Computed values

Formula  Space group  Case  Theory  Result
K2PdC2  P-3m1  at 300 K  r²SCAN  median lifetime (heat carriers along the best direction) 2.3 ps
NaV(SO4)2  C2/m  at 300 kelvin  r2SCAN+U  median lifetime (heat carriers along the best direction) 1.3 ps
Cs2Al2O(AsO4)2  P-1  at 300 kelvin  r²SCAN  median lifetime (heat carriers along the worst direction) 5.9 ps
Zr(C2O4)(OH)2  C2/c  at 300 kelvin  r²SCAN  median lifetime (heat carriers along the best direction) 6.9 ps
SrSeO4  Cmcm  at 300 K  r²SCAN  median lifetime (heat carriers) 5.9 ps
Cu3Mo2O9  P-1  at 300 kelvin  r²SCAN  median lifetime (heat carriers along the worst direction) 2.5 ps
KBO2  R-3c  at 300 kelvin  r²SCAN  median lifetime (heat carriers) 2.2 ps
AgSc(SeO4)2  C2/m  at 300 kelvin  r²SCAN  median lifetime (heat carriers along the worst direction) 0.86 ps
Na3Sc(BO3)2  P2_1/c  at 300 kelvin  r²SCAN  median lifetime (heat carriers along the worst direction) 0.93 ps
RbCr(SO4)2  P-3  at 600 K  r2SCAN+U  median lifetime (heat carriers along the worst direction) 1.0 ps
alpha-YC2  -  at 600 kelvin  r²SCAN  median lifetime (heat carriers along the best direction) 6.4 ps
alpha-NaVO3  -  at 300 kelvin  r²SCAN  median lifetime (heat carriers along the worst direction) 2.2 ps
UB2O6  C2/c  at 300 K  r2SCAN+rVV10  median lifetime (heat carriers along the worst direction) 4.7 ps
CaCuP4O12  C2/c  at 300 K  r²SCAN  median lifetime (heat carriers) 4.6 ps
LiB(OH)4  Pbca  at 300 kelvin  r²SCAN  median lifetime (heat carriers) 7.0 ps
RbLi2Ga2(BO3)3  P2/c  at 300 kelvin  r²SCAN  median lifetime (heat carriers along the worst direction) 9.5 ps
BaH2SiP4O14  P-1  at 600 kelvin  r²SCAN  median lifetime (heat carriers along the best direction) 0.92 ps
K2Pb(OH)6  R-3  at 300 kelvin  r²SCAN  median lifetime (heat carriers) 6.2 ps
CaLaO(BO3)  Pnma  at 300 kelvin  r²SCAN  median lifetime (heat carriers along the best direction) 2.2 ps
MoO(SO4)  P-1  at 300 K  r2SCAN+U  median lifetime (heat carriers along the best direction) 14 ps